Formula & System & Theory & ∫(ρ↑ − ρ↓) dV over the atom's Voronoi cell [electrons] \\
\hline
Si & $\mathrm{Fe_{i}}$-$\mathrm{Al_{Si}}$ complex, charge +1, spin 2, about Cs symmetry, nucleus: Si with 3 Si at 2.35 to 2.40 Å, 1 Al at 2.51 Å and 1 Fe at 2.61 Å, 2.61 Å from the atom with the most spin, mean of 2 alike & r2SCAN on HSE06 geometries & 0.094 \\